Simulation summary

Crystal; Symmetry; Case; Functional; Result
FeCo2Pt; P4/mmm; neutral Co-on-Pt antisite, 32-atom cell; PBEsol+DMFT; "largest long-lived d-shell local moment in the paramagnetic state 2.491 μ_B; largest instantaneous d-shell magnetic moment 2.749 μ_B"
Han purple (BaCuSi₂O₆); I4/mmm, #139; -; PBEsol+DMFT; "largest long-lived d-shell local moment in the paramagnetic state 0.830 μ_B; largest instantaneous d-shell magnetic moment 0.932 μ_B"
RhCo₃; P4/mmm, #123; -; PBEsol+DMFT; "largest long-lived d-shell local moment in the paramagnetic state 0.794 μ_B; largest instantaneous d-shell magnetic moment 1.646 μ_B; mass enhancement m*/m 2.173"
Mg₂Ir₅CoB₂; P4/mbm, #127; neutral missing Ir atom (v_Ir) (4-fold site), periodic cell with 40 atoms; PBEsol+DMFT; "largest long-lived d-shell local moment in the paramagnetic state 1.638 μ_B; largest instantaneous d-shell magnetic moment 1.939 μ_B"